First-principles data

transition-state theory on optB88-vdW//r²SCAN+rVV10 predicts that the reaction Ru(EtCp)2 → C14H17Ru* + H* (by C-H scission; Ru(EtCp)2 = bis(ethylcyclopentadienyl)ruthenium) at a full inhibitor layer of aniline (bound by aniline → C6H6N* + ½ H2; 3.4 per nm²) on bare WC(0001), ending in W (0.88 nm² supercell, gas pressure 10 Pa) (remark: not checked against measurements; an unconfirmed saddle; assumes that the H is carried off; crowded by its periodic images; other bonds change too; with estimated vibrations) has a log10 of the net rate per site in s⁻¹, ignoring competing reactions (150 °C) of -4.4, a log10 of the net rate per site in s⁻¹, ignoring competing reactions (250 °C) of -3.6 and a log10 of the net rate per site in s⁻¹, ignoring competing reactions (350 °C) of -3.1.
transition-state theory on optB88-vdW//r²SCAN+rVV10 predicts that the reaction O-H* + MoCl5 → O-MoCl4* + HCl at a full inhibitor layer of (dimethylamino)trimethylsilane (bound by SiMe3(NMe2) + H* → SiC3H9* + C2H7N; 3.4 per nm²), less one molecule per cell, on a-TiO₂ (4.1 OH/nm²) (1.46 nm² supercell, gas pressure 10 Pa) (remark: not checked against measurements; one patch of a glass that a learned potential made; with estimated vibrations) has a log10 of the net rate per site in s⁻¹, ignoring competing reactions (250 °C) of 0.3, a log10 of the net rate per site in s⁻¹, ignoring competing reactions (400 °C) of -0.1 and a log10 of the net rate per site in s⁻¹, ignoring competing reactions (550 °C) of -0.4.
transition-state theory on HSE06-D3(BJ)//r²SCAN+rVV10 predicts that the reaction MoCl5 → MoCl4* + Cl* at a full inhibitor layer of butanethiol (bound by BuSH + OH* → C4H9S* + H2O; 4.1 per nm²), less one molecule per cell, on model native oxide of W: a-WO₃, 4.1 OH nm⁻² (1.46 nm² supercell, gas pressure 10 Pa) (remark: not checked against measurements; a product has no bond to the surface, and might desorb; from a constrained structure, not a true saddle; one patch of a glass that a learned potential made; the product can fall back, so it assumes a further step that takes 1 s; with estimated vibrations) has a log10 of the net rate per site in s⁻¹, ignoring competing reactions (250 °C) of -1.0, a log10 of the net rate per site in s⁻¹, ignoring competing reactions (400 °C) of -1.0 and a log10 of the net rate per site in s⁻¹, ignoring competing reactions (550 °C) of -3.2.
transition-state theory on r²SCAN+rVV10 predicts that the reaction O-[C5H15N2Si]* + MoO2Cl2 → O-MoOCl2(O[C5H15N2Si])* at a full inhibitor layer of tris(dimethylamino)(methyl)silane (bound by SiMe(NMe2)3 + H* → SiC5H15N2* + C2H7N; 1.8 per nm²) on a-Al₂O₃ (7.2 OH/nm²) (1.11 nm² supercell, gas pressure 10 Pa) (remark: not checked against measurements; one patch of a glass that a learned potential made; other bonds change too; the product can fall back, so it assumes a further step that takes 1 s; the slab has a lower form; with estimated vibrations) has a log10 of the net rate per site in s⁻¹, ignoring competing reactions (250 °C) of -6.9, a log10 of the net rate per site in s⁻¹, ignoring competing reactions (400 °C) of -8.5 and a log10 of the net rate per site in s⁻¹, ignoring competing reactions (550 °C) of -9.5.
transition-state theory on optB88-vdW//r²SCAN+rVV10 gives the reaction MoO2Br2 → MoO2Br2* (in which the surface's Si-N bond parts) at a full inhibitor layer of acetic acid (bound by AcOH + NH2* → C2H3O2* + NH3; 4.3 per nm²) on amorphous Si₃N₄ with surface densities of 4.3 NH₂ and 4.3 NH per nm² (1.16 nm² supercell, gas pressure 10 Pa) (remark: not checked against measurements; its edge-sharing tetrahedra may be unusually reactive; one patch of a glass that a learned potential made; the product can fall back, so it assumes a further step that takes 1 s; the slab has a lower form; with estimated vibrations) a log10 of the net rate per site in s⁻¹, ignoring competing reactions (250 °C) of -3.2, a log10 of the net rate per site in s⁻¹, ignoring competing reactions (400 °C) of -5.4 and a log10 of the net rate per site in s⁻¹, ignoring competing reactions (550 °C) of -6.9.
transition-state theory on ωB97M-V//r²SCAN+rVV10 predicts that the reaction O-H* + Hf(NEtMe)4 → O-Hf(NEtMe)3* + HNEtMe (Hf(NEtMe)4 = tetrakis(ethylmethylamido)hafnium) at a full inhibitor layer of (dimethylamino)trimethylsilane (bound by SiMe3(NMe2) + H* → SiC3H9* + C2H7N; 2.5 per nm²), less one molecule per cell, on a-HfO₂ (6.7 OH/nm²) (1.19 nm² supercell, gas pressure 10 Pa) (remark: not checked against measurements; crowded by its periodic images; one patch of a glass that a learned potential made; the top may be a constrained point on the way into the layer; with estimated vibrations) has a log10 of the net rate per site in s⁻¹, ignoring competing reactions (150 °C) of 1.6, a log10 of the net rate per site in s⁻¹, ignoring competing reactions (250 °C) of -0.4 and a log10 of the net rate per site in s⁻¹, ignoring competing reactions (350 °C) of -1.7.
transition-state theory on ωB97M-V//r²SCAN+rVV10 gives the reaction OH* + HexSH → C6H13S* + H2O (HexSH = hexanethiol) on amorphous SiO2 with 4.1 OH per nm² (1.45 nm² cell, gas at 10 Pa) (remark: r2SCAN+rVV10 missed its lab check on sticking probabilities; one patch of a glass that a learned potential made; the slab has a lower form) a log10 of the net rate per site in s⁻¹, ignoring competing reactions (150 °C) of -9.8, a log10 of the net rate per site in s⁻¹, ignoring competing reactions (250 °C) of -8.2, a log10 of the net rate per site in s⁻¹, ignoring competing reactions (350 °C) of -7.1 and a log10 of the net rate per site in s⁻¹, ignoring competing reactions (450 °C) of -6.3.
transition-state theory on optB88-vdW//r²SCAN+rVV10 gives the reaction Ru(tmm)(CO)3 → C7H5O3Ru* + H* (by C-H scission; Ru(tmm)(CO)3 = tricarbonyl(trimethylenemethane)ruthenium) at a full inhibitor layer of 3-hexyne (bound by hexyne → C6H9* + ½ H2; 3.3 per nm²), less one molecule per cell, on pristine Mo(110) (1.54 nm² supercell, gas pressure 10 Pa) (remark: not checked against measurements; an unconfirmed saddle; assumes that the H is carried off; with estimated vibrations) a log10 of the net rate per site in s⁻¹, ignoring competing reactions (150 °C) of -0.6, a log10 of the net rate per site in s⁻¹, ignoring competing reactions (250 °C) of 0.4 and a log10 of the net rate per site in s⁻¹, ignoring competing reactions (350 °C) of -0.1.
transition-state theory on r²SCAN+rVV10 predicts that the reaction C2H5O* + H2 → EtOH + H* at a full inhibitor layer of ethanol (bound by EtOH → C2H5O* + ½ H2; 5.7 per nm²) on pristine Ru(0001) (1.57 nm² supercell, gas pressure 10 Pa) (remark: this method missed its lab check on layers' densities and losses; a barrierless path may exist; a higher saddle may lie on the way; includes a rearrangement of the surface; the adsorbed molecule has a nearly broken bond; the loss may only thin the layer) has a log10 of the net rate per site in s⁻¹, ignoring competing reactions (150 °C) of -0.9, a log10 of the net rate per site in s⁻¹, ignoring competing reactions (250 °C) of 1.7, a log10 of the net rate per site in s⁻¹, ignoring competing reactions (350 °C) of 3.0 and a log10 of the net rate per site in s⁻¹, ignoring competing reactions (450 °C) of 3.1.
transition-state theory on optB88-vdW//r²SCAN+rVV10 gives the reaction MoCl5 → MoCl4* + Cl* at a full inhibitor layer of CF3COOH (bound by CF3COOH → C2O2F3* + ½ H2; 5.6 per nm²) on clean (100)-oriented TiN surface (1.78 nm² supercell, gas pressure 10 Pa) (remark: not checked against measurements; from a constrained structure, not a true saddle; the final products' energy is unknown; with estimated vibrations) a log10 of the net rate per site in s⁻¹, ignoring competing reactions (250 °C) of -25.3, a log10 of the net rate per site in s⁻¹, ignoring competing reactions (400 °C) of -20.2 and a log10 of the net rate per site in s⁻¹, ignoring competing reactions (550 °C) of -16.9.
transition-state theory on optB88-vdW//r²SCAN+rVV10 gives the reaction [C4H9S]* + HfCl4 → Cl* + [C4H9S]HfCl3 at a full inhibitor layer of butanethiol (bound by BuSH + OH* → C4H9S* + H2O; 3.1 per nm²) on a-Ta₂O₅ (4.7 OH/nm²) (1.27 nm² supercell, gas pressure 10 Pa) (remark: not checked against measurements; a lower path may exist; from a constrained structure, not a true saddle; in the adsorbed product the ligand only bridges to the surface; one patch of a glass that a learned potential made; the product can fall back, so it assumes a further step that takes 1 s; the products lie above the transition state; the slab has a lower form; the top may be a constrained point on the way into the layer; with estimated vibrations) a log10 of the net rate per site in s⁻¹, ignoring competing reactions (150 °C) of -5.4, a log10 of the net rate per site in s⁻¹, ignoring competing reactions (250 °C) of -2.9 and a log10 of the net rate per site in s⁻¹, ignoring competing reactions (350 °C) of -1.1.
transition-state theory on r²SCAN+rVV10 gives the reaction HfCp(NMe2)3 → Hf(C5H5)(NMe2)2* + NMe2* (HfCp(NMe2)3 = (cyclopentadienyl)tris(dimethylamido)hafnium) at a full inhibitor layer of butylphosphonic acid (bound by BuPO3H2 → PC4H10O3* + ½ H2; 5.4 per nm²), less one molecule per cell, on pristine W(110) (1.48 nm² supercell, gas pressure 10 Pa) (remark: not checked against measurements; a surface atom is drawn up, over an unknown barrier; from a constrained structure, not a true saddle; the final products' energy is unknown; the inhibitors move aside, over an unknown barrier; the reference layer relaxed to a lower form; with estimated vibrations) a log10 of the net rate per site in s⁻¹, ignoring competing reactions (150 °C) of -119.0, a log10 of the net rate per site in s⁻¹, ignoring competing reactions (250 °C) of -97.6 and a log10 of the net rate per site in s⁻¹, ignoring competing reactions (350 °C) of -83.1.
transition-state theory on rev-vdW-DF2//r²SCAN+rVV10 predicts that the reaction Ru(tmm)(CO)3 → Ru(CO)3* + tmm* (Ru(tmm)(CO)3 = tricarbonyl(trimethylenemethane)ruthenium) at a full inhibitor layer of benzotriazole (bound by benzotriazole → C6H4N3* + ½ H2; 4.7 per nm²) on pristine Cu(111) (1.48 nm² supercell, gas pressure 10 Pa) (remark: not checked against measurements; a surface atom is drawn up, over an unknown barrier; from a constrained structure, not a true saddle; its electronic state is in doubt; the final products' energy is unknown; with estimated vibrations) has a log10 of the net rate per site in s⁻¹, ignoring competing reactions (150 °C) of -40.5, a log10 of the net rate per site in s⁻¹, ignoring competing reactions (250 °C) of -32.8 and a log10 of the net rate per site in s⁻¹, ignoring competing reactions (350 °C) of -27.6.
transition-state theory on rev-vdW-DF2//r²SCAN+rVV10 predicts that the reaction MoO2Br2 → MoO2Br* + Br* on hydroxylated (-111) surface of monoclinic ZrO₂, with 4.5 bridging OH groups per nm² (1.33 nm² supercell, gas pressure 10 Pa) (remark: this method missed its lab check on sticking probabilities; an approximate top, which may be no true saddle; an unconfirmed saddle; includes a rearrangement of the surface; the adsorbed molecule has a nearly broken bond; the product can fall back, so it assumes a further step that takes 1 s; with estimated vibrations) has a log10 of the net rate per site in s⁻¹, ignoring competing reactions (150 °C) of -0.8, a log10 of the net rate per site in s⁻¹, ignoring competing reactions (250 °C) of -0.7, a log10 of the net rate per site in s⁻¹, ignoring competing reactions (350 °C) of -0.6 and a log10 of the net rate per site in s⁻¹, ignoring competing reactions (450 °C) of -0.7.
transition-state theory on optB88-vdW//r²SCAN+rVV10 predicts that the reaction O-H* + HfCl4 → O-HfCl3* + HCl at a full inhibitor layer of butanethiol (bound by BuSH + OH* → C4H9S* + H2O; 5.2 per nm²), less one molecule per cell, on amorphous InGaZnO4 with 6.9 OH per nm² (1.16 nm² cell, gas at 10 Pa) (remark: not checked against measurements; from a constrained structure, not a true saddle; one patch of a glass that a learned potential made; the separated products may be too high; the slab has a lower form; the true top may be higher; with estimated vibrations) has a log10 of the net rate per site in s⁻¹, ignoring competing reactions (150 °C) of 1.2, a log10 of the net rate per site in s⁻¹, ignoring competing reactions (250 °C) of 0.6 and a log10 of the net rate per site in s⁻¹, ignoring competing reactions (350 °C) of 0.2.
transition-state theory on rev-vdW-DF2//r²SCAN+rVV10 gives the reaction Si-H* + HfCp(OMe)3 → Si-Hf(C5H5)(OMe)2* + MeOH (HfCp(OMe)3 = (cyclopentadienyl)trimethoxohafnium) on Si(100)-(2×1), with one H on each dimer atom (1.18 nm² cell, gas at 10 Pa) (remark: this method missed its lab check on sticking probabilities; with estimated vibrations) a log10 of the net rate per site in s⁻¹, ignoring competing reactions (150 °C) of -12.4, a log10 of the net rate per site in s⁻¹, ignoring competing reactions (250 °C) of -10.8, a log10 of the net rate per site in s⁻¹, ignoring competing reactions (350 °C) of -9.7 and a log10 of the net rate per site in s⁻¹, ignoring competing reactions (450 °C) of -8.9.